Computed values

Formula & Case & Method & Remark & ΔG° at 25 °C [kJ/mol] \\
\hline
the aqueous conversion of [Hg(C5H7O2)(H2O)3]⁺ (roughly seesaw, singlet, ligand bound by 1 C) to [Hg(C5H7O2)(H2O)2]⁺ (T-shaped, singlet, ligand bound by 1 C) & balanced by liquid water; ligand, in any protonation state: acetylacetonate & PBE0-D3(BJ)/SMD//B3LYP-D4 with no outer waters & not checked against measurements & -1.0 \\